Calculations on a Pt interstitial defect (Pt_i) in wurtzite gallium nitride (No. 186) (charge +3, spin 1/2, about C1 symmetry, nucleus: Ga with 4 N at 1.89 to 1.99 Å and 1 Ga at 2.73 Å, 3.94 Å from the atom with the most spin) with DFT-HSE06 (remark: this charge is never the stable one; the isotropic part lacks core polarization) yield a smallest-magnitude principal value of the ⁶⁹Ga hyperfine tensor of 1.33 MHz, an intermediate-magnitude principal value of the ⁶⁹Ga hyperfine tensor of 2.17 MHz and a gallium-69 hyperfine parameter along the principal axis of strongest coupling of 23.7 MHz.